r2SCAN+rVV10 run on hydroxylated m-ZrO2(-111) at a bridging OH coverage of 4.5 nm⁻², N atom (bonded to H, C and Si, and to Zr of the surface) of intact adsorbed SiH2(NHtBu)2, coverage 0.75 per nm² (remark: a bond of the surface opens) finished: bond length N-H = 1.02 Å, bond length N-C = 1.51 Å, bond length N-Si = 1.79 Å, bond length N-Zr (to the surface) = 2.51 Å, height above the adsorbate-free surface's top heavy atom = 0.8 Å